| compound | space group | system | theory | remark | result |
|---|---|---|---|---|---|
| [Si(C6H4O2)3]2− in water | - | octahedral, singlet, ligand bound by 6 phenolic O; ligand, in any protonation state: catecholate | ωB97M-V/SMD//B3LYP-D4 with 12 explicit outer waters | - | combined IAO charge of all outer-sphere H2O molecules -0.47 e |
| HfO2 | Pca21, #29 | oxygen divacancy, charge -1, spin 1/2, on the O site with 4 Hf at a mean 2.18 Å and the O site with 4 Hf at a mean 2.18 Å, about C1 symmetry, nucleus: Hf with 7 O at 2.03 to 2.26 Å, 3.48 Å from the atom with the most spin | r²SCAN on HSE06 geometries | this charge is never the stable one; the electron may be partly the host's own | N↑ − N↓ in the atom's Voronoi cell 0.012 electrons |
| Σ59 (553)[1-10] symmetric tilt grain boundary in diamond-cubic Si | - | - | DFT-PBEsol | not checked against measurements; may depend on the cell's size | work of separation 2.89 J/m² |
| aqueous oxidation of the Si-H bond of Si(SiH3)3-H (a cluster model of silicon) by H2O2 with HF | - | 3 additional explicit water molecules, 1 M preassociated etchant, single-step oxidation | ωB97M-V/C-PCM//B3LYP-D4 | this method missed its lab check; B3LYP-D4 and ωB97M-V disagree, so the saddle may be misplaced; probably too high, as this functional overestimates saddles with a long O-O bond | Gibbs free energy barrier at 25 °C (largest rise from the reactants or any preceding minimum) 168.7 kJ mol⁻¹; decadic logarithm of the Eyring–Polanyi rate per bond in s⁻¹ at 25 °C with the pre-formed etchant complex at 1 mol dm⁻³ -16.8 |
| amorphous InGaZnO4 of low density (5.24 g/cm³) | - | O atom (neighbours Ga at 1.91 Å (which has 4 O), Zn at 2.08 Å (5 O), In at 2.16 Å (6 O), In at 2.16 Å (5 O)), defect-free, quenched sample 6 | DFT-r2SCAN | not checked against measurements; a learned potential made the glass | initial-state O 1s core-level binding energy shift relative to the O average in the defect-free film 0.17 eV |
| the reaction CH2CC* + O* → CHCC* + OH* on Rh(211) | - | - | harmonic transition-state theory on optB88-vdW//rev-vdW-DF2 | the same calculation in rev-vdW-DF2 missed its lab check on barriers | log10 of the forward rate constant in site⁻¹ s⁻¹ at 200 °C and unit coverages 0.2; log10 of the forward rate constant in site⁻¹ s⁻¹ at 300 °C and unit coverages 2.4; log10 of the forward rate constant in site⁻¹ s⁻¹ at 400 °C and unit coverages 4.0; log10 of the reverse rate constant in s⁻¹ at 300 °C, per site at unit coverages 3.6 |
| a Si vacancy with added 2 H near the interface of SiO2 on 4H-SiC(11-20) | - | 2.3 Å into the 4H-SiC from interface 1 | DFT-HSE06 | one site in one model; shallow levels aren't counted; a broken-symmetry spin state | most stable defect charge state at the valence-band edge of 4H-SiC 0.00 e; stable charge state at the CBM of 4H-SiC -2 e |
| Y-doped polar orthorhombic ZrO2 (Pca2₁) with Y on 6.25% of cation sites and charge-compensating vacancies on 1.56% of O sites | - | (001)-oriented film at -2% epitaxial strain, biaxial, one Zr30Y2O63 special quasirandom structure, uniform switching through the t-phase | DFT-r2SCAN | not checked against measurements | ferroelectric switching barrier 32.1 meV per formula unit; energy difference between the reversed and initial states at fixed dopant positions 16.3 meV per formula unit; P_s = ΔP/2 along the c axis 52.3 μC/cm² |
| C2 adsorbed on N-precovered Ru(0001) with 5.9 N atoms per nm² | - | surface cell area 1.02 nm² | optB88-vdW//rev-vdW-DF2 | the same calculation in rev-vdW-DF2 missed its lab check on clean surfaces; the layer rearranges into a higher form than its reference, and a lower one may exist | formation energy relative to CH4(g) and H2(g) 3.89 eV; change in adsorbate binding energy from the clean surface (positive = weakened, negative = strengthened) 0.85 eV |
| one F atom replacing one O atom in amorphous In-Ga-Zn oxide (In:Ga:Zn atomic ratio 1:1:4) | - | charge -1, as a fluoride ion, with two electrons trapped near it, with F bonded to Zn at 1.96 Å, Zn at 2.10 Å, In at 2.19 Å | DFT-r2SCAN | a learned potential made the glass; in a larger cell the conduction band may take its electrons | highest harmonic wavenumber of the defect with the host atoms frozen 389 cm^-1; net atomic charge of that F from Bader analysis -0.79 e |
| zinc blende AlN co-doped with 25% Mg and 8.33% Mo on the cation sites | - | unstressed, disorder represented by a single Al32Mg12Mo4N48 quasirandom cell | r²SCAN+rVV10 | - | effective number of nearest neighbors of N 3.7; mean bond distance of N to its bonded neighbours 1.918 Å |
| thermal (plasma-free) ALD of Ir on Ir(211), Ir(CH2CHCH2)3 + H2 chemistry | - | doses: 10 Pa for 2 s then 100 Pa for 10 s, with 5 s purges | a mean-field microkinetic model on r²SCAN+rVV10//rev-vdW-DF2 (worse than guessing on published processes) | this model missed its lab check; every site acts as a step edge in the model; the precursor already loosens a ligand as it lands; the model has no sink for the precursor's carbon, so any that stays limits growth; near this end, growth that counts as self-limited may still rise with the dose | lowest deposition temperature within the ALD window, scanned from 50 to 400 °C 350 °C |
| bare Cu(111) | - | HfCl4 adsorbed on a full inhibitor layer of butyl(dimethylamino)dimethylsilane (bound by SiMe2(nBu)(NMe2) → SiC8H20N* + ½ H2; 1.3 per nm²), 1.48 nm² cell | transition-state theory on rev-vdW-DF2//r²SCAN+rVV10 | not checked against measurements; it binds more strongly between the inhibitors; rates may be too high at low temperature; with estimated vibrations | activation energy for molecular desorption from the Arrhenius equation at 250 °C 0.39 eV; log10(k_des/s⁻¹) for molecular desorption at 150 °C 11.8; log10(k_des/s⁻¹) for molecular desorption at 250 °C 12.7 |
| silanol-terminated SiO2 (α-cristobalite, (101) face) with 4.9 single ≡Si–OH sites per nm² | - | Zr atom (in C16H42N4Zr; bonded to 4 N, and to O of the surface) of reacted Zr(NEt2)4 (turned into C16H42N4Zr (with H2 from the slab, on O)), at a coverage of 0.61/nm² | r²SCAN+rVV10 | other products may be lower | smallest bonded Zr–N distance 2.02 Å; Zr-N bond length (max) 2.41 Å; Zr–O bond length to the surface 2.04 Å; vertical distance above the highest heavy atom of the adsorbate-free surface 2.1 Å |
| HI* + F* → HF* + I* on Mo(110) | - | - | harmonic transition-state theory on optB88-vdW//rev-vdW-DF2 | the same calculation in rev-vdW-DF2 missed its lab check on barriers | log10 of the forward rate constant in site⁻¹ s⁻¹ at 200 °C and unit coverages 12.2; log10 of the forward rate constant in site⁻¹ s⁻¹ at 300 °C and unit coverages 12.3; log10 of the forward rate constant in site⁻¹ s⁻¹ at 400 °C and unit coverages 12.3; log10 of the reverse rate constant in s⁻¹ at 300 °C, per site at unit coverages 5.8 |
| amorphous In-Ga oxide (In:Ga = 3:1) | - | O atom (bonded to 2 In and 1 Ga; to 2 In and 2 Ga without the defect; 2.07 Å from the defect) at an O vacancy (charge +2; the missing O was bonded to 3 In and 1 Ga; nearest metals In at 2.2 Å, Ga at 2.3 Å, In at 2.3 Å, In at 2.8 Å and Ga at 3.1 Å) | DFT-r2SCAN | not checked against measurements; a learned potential made the glass; without the cell's charged background, about 0.2 eV higher per unit of positive charge; with the core hole its sign may differ | initial-state O 1s core-level binding energy shift relative to the O average in the defect-free film 0.65 eV; change in the atom's initial-state O 1s binding energy on introducing the defect 0.36 eV |